DFT results

According to r2SCAN, an F-decorated N dangling bond with two Si neighbours near the interface of Si$_{3}$N$_{4}$ on the polar surfaces of Al$_{0.25}$Ga$_{0.75}$N (N-face (000$\bar{1}$) Al$_{0.25}$Ga$_{0.75}$N/a-Si$_{3}$N$_{4}$ interface 2, 4.6 Å into the Si$_{3}$N$_{4}$) (remark: one site in one model; the site was built around H, so may be tight; a lower structure may be missing; the passivant doesn't stay bonded at the defect; the defect moves or rebonds away from this site; not checked against measurements) has a fluorine binding energy relative to the interstitial 4.7 Å inside amorphous Si$_{3}$N$_{4}$, with the Fermi level at the middle of the Al$_{0.25}$Ga$_{0.75}$N band gap (positive if bound) of -0.94 eV and a binding energy of F referenced to interstitial F (4.7 Å into the amorphous Si$_{3}$N$_{4}$), Fermi energy at the CBM of Al$_{0.25}$Ga$_{0.75}$N, positive = bound of -1.89 eV. At the HSE06 level, an F-decorated N dangling bond with two Si neighbours near the interface of Si$_{3}$N$_{4}$ on the polar surfaces of GaN (Ga-face (0001) GaN/a-Si$_{3}$N$_{4}$ interface 1, 2.7 Å into the Si$_{3}$N$_{4}$) (remark: one site in one model; the site was built around H, so may be tight; a lower structure may be missing; the passivant doesn't stay bonded at the defect; the defect moves or rebonds away from this site; not checked against measurements) shows a fluorine binding energy relative to the interstitial 4.7 Å inside amorphous Si$_{3}$N$_{4}$, with the Fermi level at the middle of the GaN band gap (positive if bound) of -0.58 eV and a binding energy of F referenced to interstitial F (4.7 Å into the amorphous Si$_{3}$N$_{4}$), Fermi energy at the CBM of GaN, positive = bound of -0.88 eV.